Calculated properties

Al3P2As in No. 156 (uniaxial strain ∥ [0001]: -2.4%) was studied in GGA-PBE, where its strain energy E_s equals 5.457 meV atom⁻¹ and its uniaxial stress (tension positive) equals -3.341 GPa.
Within MACE-MPA-0 (machine-learned potential), Ba2ZrTiO6 in No. 123 (+2.4% biaxial (001) strain at constant perpendicular cell length) is found to have a strain energy E_s of 17.74 meV atom⁻¹ and a mean biaxial stress (tension positive) of 7.817 GPa.
Within GGA-PBE, SnGeSi6 in No. 111 ([110] axis strained by +2.25%, remaining dimensions unchanged) is found to have a strain energy E_s of 5.140 meV atom⁻¹ and a uniaxial stress (tension positive) of 3.242 GPa.
Within GGA-PBEsol, Mg3CdO4 in No. 221 ((001) in-plane biaxial strain of +1%) is found to have a strain energy E_s of 1.638 meV atom⁻¹ and a mean biaxial stress (tension positive) of 2.615 GPa.
Within GGA-PBEsol, SiGe in No. 156 (+1.5% biaxial (0001) strain at constant perpendicular cell length) is found to have a strain energy E_s of 6.060 meV atom⁻¹ and a mean biaxial stress (tension positive) of 2.932 GPa.
CoAl7 in No. 47 ((001) in-plane biaxial strain of +1.5%) was studied in SevenNet-l3i5 (machine-learned potential) (remark: doubtful: it relaxed to a cell whose proportions differ from the given one's by over 8%), where its strain energy E_s equals 1.422 meV atom⁻¹ and its mean biaxial stress (tension positive) equals 0.980 GPa.
Within SevenNet-0 (machine-learned potential), Ni4SiGe3 in No. 6 ([100] axis strained by +1.5%, remaining dimensions unchanged) is found to have a strain energy E_s of 1.797 meV atom⁻¹ and a uniaxial stress (tension positive) of 2.853 GPa.
Cd3ZnS2Se2 in No. 160 ((11-20) in-plane biaxial strain of -1.5%) was studied in Stillinger-Weber (force field), where its strain energy E_s equals 4.677 meV atom⁻¹ and its mean biaxial stress (tension positive) equals -2.052 GPa.
LaMnZn2 in No. 123 ([100] axis strained by -3%, remaining dimensions unchanged) was studied in CHGNet 0.3.0 (machine-learned potential), where its strain energy E_s equals 3.882 meV atom⁻¹ and its uniaxial stress (tension positive) equals -2.067 GPa.
ideal β-cristobalite SiO2 (uniaxial strain ∥ [001]: +1.2%) was studied in PBE+D3(BJ), where its strain energy E_s equals 0.602 meV atom⁻¹ and its uniaxial stress (tension positive) equals 1.017 GPa.
GaBAs2 in No. 160 ((0001) in-plane biaxial strain of -1.5%) was studied in PET-OMAD-S (machine-learned potential), where its strain energy E_s equals 4.846 meV atom⁻¹ and its mean biaxial stress (tension positive) equals -2.868 GPa.
KNaTaNbO6 in No. 47 ((100) in-plane biaxial strain of -2.4%) was studied in MACE-MPA-0 (machine-learned potential), where its strain energy E_s equals 21.33 meV atom⁻¹ and its mean biaxial stress (tension positive) equals -11.64 GPa.
PbBi2TiO6 in No. 146 ((0001) in-plane biaxial strain of +1%) was studied in GGA-PBEsol, where its strain energy E_s equals 1.682 meV atom⁻¹ and its mean biaxial stress (tension positive) equals 1.900 GPa.
Within GGA-PBE, marcasite-type RuSb2 ((100) in-plane biaxial strain of -1.5%) is found to have a strain energy E_s of 6.667 meV atom⁻¹ and a mean biaxial stress (tension positive) of -3.253 GPa.
FeCo2 in R3m (-3% biaxial strain in the (10-10) plane) was studied in EAM (force field) (remark: doubtful), where its strain energy E_s equals -60.61 meV atom⁻¹ and its mean biaxial stress (tension positive) equals -8.119 GPa.
Si2GeSn in No. 115 ((110) in-plane biaxial strain of +0.5%) was studied in r²SCAN, where its strain energy E_s equals 0.459 meV atom⁻¹ and its mean biaxial stress (tension positive) equals 0.664 GPa.
Within MACE-MPA-0 (machine-learned potential), pyrite-type MgTe2 in No. 205 (+3% biaxial (111) strain at constant perpendicular cell length) is found to have a strain energy E_s of 15.07 meV atom⁻¹ and a mean biaxial stress (tension positive) of 2.485 GPa.
Within GGA-PBEsol, Y2O3 in No. 167 ((0001) in-plane biaxial strain of -1.5%) is found to have a strain energy E_s of 6.176 meV atom⁻¹ and a mean biaxial stress (tension positive) of -4.641 GPa.
BaCaHfTiO6 in I-4 (-4.5% biaxial strain in the (001) plane, other dimensions held) was studied in PW91 (remark: doubtful: it includes the strain energy of another functional's geometry), where its strain energy E_s equals 147.8 meV atom⁻¹.
Hf2Ti5IrSi8 in Pm (+1.2% biaxial strain in the (010) plane) was studied in PET-OMat-S (machine-learned potential), where its strain energy E_s equals 3.485 meV atom⁻¹ and its mean biaxial stress (tension positive) equals 2.899 GPa.
A sheet of C (+1.2% biaxial strain in its plane) was studied in LDA, where its strain energy E_s equals 9.547 meV atom⁻¹ and its average in-plane stress (tensile positive) equals 4.670 N/m.
Within GGA-PBEsol, tiemannite (HgSe) ((111) in-plane biaxial strain of -1.2%) is found to have a strain energy E_s of 2.393 meV atom⁻¹ and a mean biaxial stress (tension positive) of -0.992 GPa.
hexagonal BaTiO3 in P63/mmc (+2% uniaxial strain along [1-100], other dimensions held) was studied in r²SCAN, where its strain energy E_s equals 4.409 meV atom⁻¹ and its uniaxial stress (tension positive) equals 5.217 GPa.
Pb2MoO5 in No. 12 (uniaxial strain ∥ [100]: +2%) was studied in GGA-PBEsol, where its strain energy E_s equals 0.965 meV atom⁻¹ and its uniaxial stress (tension positive) equals 1.106 GPa.